DFT results

With rev-vdW-DF2, we obtain for the band of the Ru-C stretch of CH bonded to two C and Ru (mixed with the skeletal bend at C bonded to three C and Ru; skeletal bend at Ru bonded to five C and two O; one mode per cell) at the reacting site after the step O-H* + Ru(EtCp)(dmpd) → O-Ru(dmpd)* + EtCpH (dmpd = 2,4-dimethylpentadienyl) on α-cristobalite SiO2(101) with 4.9 single silanols per nm² (1.6 nm² cell) (remark: the product may have lower forms) a mean length of the stretching bonds of 2.148 Å.